According to r2SCAN, an O atom (bonded to 1 In, 1 Ga and 1 Zn; 4.00 Å from the defect) at an O vacancy (charge 0; the missing O was bonded to 2 In and 2 Zn; nearest metals Zn at 1.7 Å, In at 1.9 Å, In at 2.1 Å, Zn at 2.6 Å and Zn at 3.2 Å) in non-crystalline InGaZnO4 formed by cooling at 270 kelvin per picosecond (remark: not checked against measurements; a learned potential made the glass; with the core hole its sign may differ) has an initial-state O 1s binding-energy shift (relative to its element's mean in the defect-free film) of 0.14 eV and an initial-state O 1s binding-energy shift (relative to the same atom without the defect) of 0.02 eV.